Computed values

r2SCAN on HSE06 geometries gives Pd on Ti's site in rutile TiO2 in P42/mnm (charge +1, spin 1/2, about C1 symmetry, nucleus: O with 2 Ti at 1.93 to 1.97 Å and 1 Pd at 1.96 Å, 3.89 Å from the atom with the most spin) (remark: a lower, rearranged state exists) a quadrupole coupling eQVzz/h of ¹⁷O of -5.97 MHz and a net spin on the atom (in its Voronoi cell) of 0.044 electrons. r2SCAN on HSE06 geometries predicts that a nitrogen–vacancy defect pair (N_O–V_In) in bixbyite In2O3 (charge 0, spin 1, on the In site with 6 O at a mean 2.19 Å, about C1 symmetry, nucleus: O with 1 N at 1.24 Å, 1.24 Å from the atom with the most spin) has a quadrupole coupling eQVzz/h of ¹⁷O of -7.42 MHz and a net spin on the atom (in its Voronoi cell) of 0.580 electrons. r2SCAN on HSE06 geometries gives a hafnium–sulfur defect pair (Hf_Si–S_O) in α-quartz SiO2 (charge -1, spin 1/2, about C1 symmetry, nucleus: O with 2 Si at 1.60 to 1.64 Å, 3.46 Å from the atom with the most spin) (remark: this charge is never the stable one) a quadrupole coupling eQVzz/h of ¹⁷O of -5.00 MHz and a net spin on the atom (in its Voronoi cell) of 0.068 electrons. r2SCAN on HSE06 geometries predicts that a fluorine–silicon defect pair (F_O–Si_Hf) in orthorhombic HfO2 (hafnium oxide) in Pca2_1, No. 29 (charge 0, spin 1/2, on the O site with 3 Hf at a mean 2.10 Å, about C1 symmetry, nucleus: O with 3 Hf at 2.09 to 2.16 Å, 2.51 Å from the atom with the most spin) (remark: this charge is never the stable one; the electron may be partly the host's own) has a quadrupole coupling eQVzz/h of ¹⁷O of 1.40 MHz and a net spin on the atom (in its Voronoi cell) of 0.044 electrons. r2SCAN on HSE06 geometries gives Ta on Zr's site next to Y on Zr's site in monoclinic ZrO2 in P21/c (charge +1, spin 1/2, about C1 symmetry, nucleus: O with 3 Zr at 2.07 to 2.18 Å, 2.68 Å from the atom with the most spin) a quadrupole coupling eQVzz/h of ¹⁷O of 1.12 MHz and a net spin on the atom (in its Voronoi cell) of 0.084 electrons. r2SCAN on HSE06 geometries predicts that a magnesium–zinc defect pair (Mg_Al–Zn_Al) in α-Al2O3 in R-3c, No. 167 (charge 0, spin 1, about C1 symmetry, nucleus: O with 2 Al at 1.84 to 1.93 Å, 1 Mg at 1.99 Å and 1 Zn at 2.24 Å, with the most spin) has a quadrupole coupling eQVzz/h of ¹⁷O of -9.90 MHz and a net spin on the atom (in its Voronoi cell) of 0.539 electrons. r2SCAN on HSE06 geometries predicts that Zn on La's site in hexagonal La2O3 in P-3m1 (charge -2, spin 1/2, about Cs symmetry, nucleus: O with 4 La at 2.35 to 2.41 Å, 3.75 Å from the atom with the most spin) (remark: this charge is never the stable one) has a quadrupole coupling eQVzz/h of ¹⁷O of -0.21 MHz and a net spin on the atom (in its Voronoi cell) of 0.048 electrons. PBEsol on HSE06 geometries gives a nitrogen–phosphorus defect pair (N_O–P_Si) in zircon (ZrSiO4) (charge -1, spin 1/2, about C1 symmetry, nucleus: O with 1 Si at 1.61 Å and 2 Zr at 2.19 to 2.20 Å, 2.2 Å from the atom with the most spin) (remark: this charge is never the stable one; the sign means little, as η is near 1) a quadrupole coupling eQVzz/h of ¹⁷O of -2.45 MHz. r2SCAN on HSE06 geometries gives a fluorine–zirconium defect pair (F_O–Zr_Y) in bixbyite Y2O3 (charge +1, spin 1/2, on the Y site with 6 O at a mean 2.28 Å, about C1 symmetry, nucleus: O with 1 Zr at 2.06 Å and 3 Y at 2.27 to 2.33 Å, 2.06 Å from the atom with the most spin) a quadrupole coupling eQVzz/h of ¹⁷O of 1.20 MHz and a net spin on the atom (in its Voronoi cell) of 0.072 electrons. r2SCAN on HSE06 geometries gives a gallium–nitrogen defect pair (Ga_Zn–N_O) in wurtzite ZnO (charge +1, spin 1/2, about Cs symmetry, nucleus: O with 4 Zn at 1.93 to 2.00 Å, 3.31 Å from the atom with the most spin, mean of 2 alike) a quadrupole coupling eQVzz/h of ¹⁷O of -0.50 MHz and a net spin on the atom (in its Voronoi cell) of 0.023 electrons. r2SCAN on HSE06 geometries predicts that an iron–indium defect pair (Fe_Ga–In_Ga) in monoclinic Ga2O3 (charge 0, spin 5/2, on the Ga site with 6 O at a mean 2.00 Å and the Ga site with 6 O at a mean 2.00 Å, about C1 symmetry, nucleus: O with 2 Ga at 1.83 to 1.94 Å and 1 Fe at 1.95 Å, 1.95 Å from the atom with the most spin) has a quadrupole coupling eQVzz/h of ¹⁷O of 3.94 MHz and a net spin on the atom (in its Voronoi cell) of 0.159 electrons. r2SCAN on HSE06 geometries predicts that an yttrium–yttrium defect pair (Y_Hf–Y_Hf) in hafnon (HfSiO4) (charge 0, spin 1, about C2h symmetry, nucleus: O with 1 Si at 1.61 Å, 1 Y at 2.20 Å and 1 Hf at 2.23 Å, 2.91 Å from the atom with the most spin, mean of 4 alike) (remark: the sign means little, as η is near 1) has a quadrupole coupling eQVzz/h of ¹⁷O of 2.16 MHz. PBEsol on HSE06 geometries gives vanadium (V, which isn't a vacancy) on Mg's site in MgO in Fm-3m (charge +1, spin 1, about D4h symmetry, nucleus: O with 1 V at 2.02 Å and 5 Mg at 2.13 to 2.21 Å, 2.02 Å from the atom with the most spin, mean of 4 alike) (remark: the sign means little, as η is near 1) a quadrupole coupling eQVzz/h of ¹⁷O of -1.23 MHz. r2SCAN on HSE06 geometries predicts that a copper atom occupying a germanium lattice site in rutile GeO2 in P4_2/mnm, No. 136 (charge 0, spin 3/2, about Cs symmetry, nucleus: O with 2 Ge at 1.97 to 2.02 Å and 1 Cu at 1.98 Å, 1.98 Å from the atom with the most spin) has a quadrupole coupling eQVzz/h of ¹⁷O of -1.69 MHz and a net spin on the atom (in its Voronoi cell) of 0.602 electrons. r2SCAN on HSE06 geometries predicts that a cobalt atom occupying a hafnium lattice site in ordered Hf0.5Zr0.5O2 in Pc, No. 7 (polar orthorhombic phase, Hf and Zr in alternate (001) planes, charge 0, spin 5/2, about C1 symmetry, nucleus: O with 1 Co at 2.09 Å, 1 Hf at 2.10 Å and 2 Zr at 2.12 to 2.23 Å, 2.09 Å from the atom with the most spin) (remark: a lower, rearranged state exists) has a quadrupole coupling eQVzz/h of ¹⁷O of -1.15 MHz and a net spin on the atom (in its Voronoi cell) of 0.117 electrons. r2SCAN on HSE06 geometries predicts that an oxygen–vacancy defect pair (O_N–V_N) in α-GaN (charge +1, spin 1/2, about Cs symmetry, nucleus: O with 4 Ga at 1.97 to 2.10 Å, part of the defect, 2.1 Å from the atom with the most spin) has a quadrupole coupling eQVzz/h of ¹⁷O of 1.19 MHz and a net spin on the atom (in its Voronoi cell) of 0.071 electrons. r2SCAN on HSE06 geometries gives a platinum atom occupying a titanium lattice site in antiferrodistortive SrTiO3 (charge +1, spin 1/2, about C1 symmetry, nucleus: O with 2 Ti at 1.88 to 2.04 Å and 2 Sr at 2.66 to 2.68 Å, 4.24 Å from the atom with the most spin) (remark: some of the distortion may be the host's own) a quadrupole coupling eQVzz/h of ¹⁷O of -0.95 MHz and a net spin on the atom (in its Voronoi cell) of 0.024 electrons.